Calculated properties

We ran ωB97M-V//ωB97X-D3(BJ) on the gas-phase dissociative ionization e⁻ + TiCp → Ti + Cp⁺ + 2 e⁻ (remark: not checked against measurements; a ground state's spin is unsure) and found that its thermochemical threshold energy at 0 K is 11.70 eV.
When an O atom (bonded to 3 In at 2.06 to 2.11 Å) in amorphous indium gallium zinc oxide with an atomic ratio of In:Ga:Zn = 1:2:1 (defect-free, melt-quenched sample 1) is calculated with HSE06 on r2SCAN geometries (remark: such values missed their lab check; a learned potential made the glass), the quadrupole coupling C_Q of ¹⁷O is 6.04 MHz.
When splitting of CHCHCCH* into co-products CHCHC* and CH* on the (211) face of rhodium is calculated with harmonic transition-state theory on optB88-vdW//rev-vdW-DF2 (remark: the same calculation in rev-vdW-DF2 missed its lab check on barriers), the log10 of the forward rate constant in s⁻¹ (200 °C) is 6.3, the log10 of the forward rate constant in s⁻¹ (300 °C) is 7.4, the log10 of the forward rate constant in s⁻¹ (400 °C) is 8.2 and the log10 of the backward rate constant in s⁻¹ (300 °C, per site at unit coverages) is 2.4.
We ran ωB97M-V//ωB97X-D3(BJ) on the gas-phase dissociative electron attachment e⁻ + tBuCHO → (CH3)3CCO + H⁻ (parent molecule: 2,2-dimethylpropanal) (remark: not checked against measurements) and found that its thermochemical threshold energy at 0 K is 3.00 eV.